| compound | case | functional | remark | result |
|---|---|---|---|---|
| BCl₃ on a clean Ge(111) slab with a (2×2) adatom–rest-atom structure | adsorbed as the whole molecule, 0.60 per square nanometre | RPBE-D3//r²SCAN+rVV10 | the same calculation in r2SCAN+rVV10 missed its lab check; at best metastable, as a reacted form is lower in r2SCAN+rVV10 | adsorption energy (negative if bound) -0.84 eV |
| N(CH₃)₃ on the Al/Ru-terminated (110) surface of RuAl | - | r²SCAN+rVV10//rev-vdW-DF2 | the same calculation in rev-vdW-DF2 missed its lab check; the slab's lower magnetic state isn't used | adsorption energy (negative if bound) -1.25 eV; formation energy (against CH4(g), NH3(g) and H2(g)) 1.71 eV |
| adsorbed SiCl₄ on Si-terminated Mo₃Si(110) carrying 17.7 pre-adsorbed Mo per nm² | periodic surface cell of 1.35 square nanometres | r²SCAN+rVV10//rev-vdW-DF2 | the same calculation in rev-vdW-DF2 missed its lab check on clean surfaces; an adsorbed state may be short-lived; it may split as it lands | adsorption energy (negative if bound) -0.89 eV |
| AlCl2I adsorbed on Al/Cu-terminated θ-CuAl2(101) | - | RPBE//rev-vdW-DF2 | the same calculation in rev-vdW-DF2 missed its lab check | adsorption energy (negative if bound) -0.83 eV; formation energy (against Al(s), HCl(g), HI(g) and H2(g)) -3.64 eV |